crystal	space group	theory	lowest ω$_{opt}$(Γ) (< 0 if imaginary) [1/cm]
Ga$_3$Al$_2$P$_4$Sb	Imm2, no. 44	DFT (PBEsol)	52.24
Mg$_4$Au$_3$As	R$\bar{3}$m, no. 166	PET-MAD-S 1.6 (machine-learned potential)	40.13
Cs$_2$HgBr	Cmcm, no. 63	DFT (PBEsol)	13.16
In$_4$PAs$_3$	R$\bar{3}$m, no. 166	MACE-MPA-0 (machine-learned potential)	48.64
Ni$_6$GeTe$_2$	I4mm, no. 107	SevenNet-l3i5 (machine-learned potential)	47.05
Ag$_2$TeS$_2$Se	Cmc2$_1$, no. 36	PET-OMAD-S (machine-learned potential)	27.83
Y$_6$C$_2$NTe$_3$	C2/m, no. 12	DFT (PBEsol)	97.26
Mo$_3$RuCo$_2$Si$_3$	P3m1, no. 156	MACE-MPA-0 (machine-learned potential)	49.23
zinc metasilicate	Pnc2, no. 30	DFT (PBEsol)	113.6
InVSe$_2$	P$\bar{6}$m2, no. 187	DFT (PBEsol)	19.02
CaPdIn2	Cmcm	MACE-MPA-0 (machine-learned potential)	63.04
Ba$_3$Zn$_2$P$_4$	C2/m, no. 12	SevenNet-l3i5 (machine-learned potential)	56.19
Mn4RhCo3	I4/mmm	PET-OMat-S (machine-learned potential)	163.0
Sr$_3$Au$_2$Ge$_2$	C2/m, no. 12	PET-OMAD-S (machine-learned potential)	63.83
HgZn$_2$Te$_3$	Imm2, no. 44	Stillinger-Weber (force field)	54.12
ZrTa$_5$Mo$_6$	Immm, no. 71	EAM (force field)	84.21
SrAu$_2$ZnGa	I$\bar{4}$m2, no. 119	DFT (PBEsol)	54.81
MgHfZrAg	P4mm, no. 99	MACE-MPA-0 (machine-learned potential)	94.88
Sb$_2$S$_2$Te	R3m, no. 160	SevenNet-0+D3(BJ) (machine-learned potential)	43.80
BaCaAu$_2$As$_2$	P$\bar{3}$m1, no. 164	MACE-MPA-0 (machine-learned potential)	49.43
Y3NiCu2Al3	P-62m	PET-OMat-S (machine-learned potential)	99.47
Hf2Pt2AlSb	I-42d	MACE-MPA-0+D3(BJ) (machine-learned potential)	89.14
Sc$_3$CoCu$_2$	P4/mmm, no. 123	PET-OMat-S (machine-learned potential)	91.63
TiIr$_8$	I4/mmm, no. 139	DFT (PBEsol)	104.0